According to DFT-PBEsol, trigonal InAlNSb(11-20) surface [P3m1] (5.8 Å film) has a work function φ of 4.8 eV.

At the PBE+D3(BJ) level, neutral V_S (site 3 of 3) in trigonal W2Mo2S3Se5 [P3m1] (36-atom cell) shows a calculated largest spacing between adjacent energy levels near the Fermi level of 0.275 eV and a calculated E_LUMO − E_HOMO of 0.026 eV.

At the HSE06@PBE level, monoclinic Bi2Sb2S3Te3(010) surface [Cm] (4.1 Å film) shows an E_vac − E_CBM of 3.3 eV.

At the EAM (force field) level, Pt2Ni3Cu [P2/m] shows a Voigt–Reuss–Hill shear modulus of 57.76 GPa and an aggregate Young's modulus Y (VRH) of 157.5 GPa.